Simulation summary

We ran binary-encounter-Bethe (BEB) theory on Hartree-Fock orbitals with an ωB97M-V threshold on gaseous Ni(CO)2(NCMe) (name: (acetonitrile)dicarbonylnickel) (remark: not checked against measurements; its ionization threshold is unsure) and found that its total electron ionization (EI) cross-section maximum is 13.8 Å² and its electron energy at the ionization cross section maximum is 102 eV.
We ran binary-encounter-Bethe (BEB) theory on Hartree-Fock orbitals with an ωB97M-V threshold on gaseous Ga(CF3) (name: (trifluoromethyl)gallium) (remark: this method missed its lab check) and found that its total electron ionization (EI) cross-section maximum is 7.34 Å².
We ran binary-encounter-Bethe (BEB) theory on G0W0 levels//ωB97X-D3(BJ) on gaseous Si(NMe2) (name: (dimethylamido)silicon) (remark: this method missed its lab check) and found that its total electron ionization (EI) cross-section maximum is 12.5 Å².
We ran binary-encounter-Bethe (BEB) theory on G0W0 levels//ωB97X-D3(BJ) on gaseous Ru(iPrCp) (name: (isopropylcyclopentadienyl)ruthenium) (remark: not checked against measurements) and found that its total electron ionization (EI) cross-section maximum is 30.8 Å² and its electron energy at the ionization cross section maximum is 68 eV.
When gaseous P(NH2)(OtBu)2 (name: aminobis(tert-butoxy)phosphine) is calculated with binary-encounter-Bethe (BEB) theory on Hartree-Fock orbitals with an ωB97M-V threshold (remark: this method missed its lab check), the total electron ionization (EI) cross-section maximum is 28.9 Å².
We ran binary-encounter-Bethe (BEB) theory on G0W0 levels//ωB97X-D3(BJ) on gaseous SiH3(NHMe) (name: (methylamino)silane) (remark: this method missed its lab check) and found that its total electron ionization (EI) cross-section maximum is 10.1 Å².
When gaseous BF3(SMe2) (name: (dimethyl sulfide)trifluoroboron) is calculated with binary-encounter-Bethe (BEB) theory on G0W0 levels//ωB97X-D3(BJ) (remark: this method missed its lab check), the total electron ionization (EI) cross-section maximum is 14.1 Å².
We ran binary-encounter-Bethe (BEB) theory on Hartree-Fock orbitals with an ωB97M-V threshold on gaseous TeH(OMe) (name: hydrido(methoxo)tellurium) (remark: this method missed its lab check) and found that its total electron ionization (EI) cross-section maximum is 9.45 Å².
When gaseous Au(C2H4) (name: (ethylene)gold) is calculated with binary-encounter-Bethe (BEB) theory on G0W0 levels//ωB97X-D3(BJ) (remark: not checked against measurements), the total electron ionization (EI) cross-section maximum is 13.3 Å² and the electron energy at the ionization cross section maximum is 70 eV.
When gaseous ZnMe(NHMe) (name: methyl(methylamido)zinc) is calculated with binary-encounter-Bethe (BEB) theory on Hartree-Fock orbitals with an ωB97M-V threshold (remark: this method missed its lab check), the total electron ionization (EI) cross-section maximum is 11.3 Å².
When gaseous HfCl4(NCMe) (name: (acetonitrile)tetrachlorohafnium) is calculated with binary-encounter-Bethe (BEB) theory on G0W0 levels//ωB97X-D3(BJ) (remark: not checked against measurements), the total electron ionization (EI) cross-section maximum is 24.5 Å² and the electron energy at the ionization cross section maximum is 70 eV.
We ran binary-encounter-Bethe (BEB) theory on G0W0 levels//ωB97X-D3(BJ) on gaseous SnH3(NEt2) (name: (diethylamido)trihydridotin) (remark: this method missed its lab check) and found that its total electron ionization (EI) cross-section maximum is 19.7 Å².
When gaseous GeBr3I (name: tribromoiodogermane) is calculated with binary-encounter-Bethe (BEB) theory on Hartree-Fock orbitals with an ωB97M-V threshold (remark: this method missed its lab check), the total electron ionization (EI) cross-section maximum is 19.3 Å².
When gaseous InMe2(PH3) (name: dimethyl(phosphine)indium) is calculated with binary-encounter-Bethe (BEB) theory on G0W0 levels//ωB97X-D3(BJ) (remark: this method missed its lab check), the total electron ionization (EI) cross-section maximum is 17.2 Å².
We ran binary-encounter-Bethe (BEB) theory on G0W0 levels//ωB97X-D3(BJ) on gaseous Ni(PF3) (name: (trifluorophosphine)nickel) (remark: not checked against measurements) and found that its total electron ionization (EI) cross-section maximum is 11.6 Å² and its electron energy at the ionization cross section maximum is 111 eV.
We ran binary-encounter-Bethe (BEB) theory on G0W0 levels//ωB97X-D3(BJ) on gaseous TaF5(OH2) (name: aquapentafluorotantalum) (remark: not checked against measurements) and found that its total electron ionization (EI) cross-section maximum is 12.0 Å² and its electron energy at the ionization cross section maximum is 112 eV.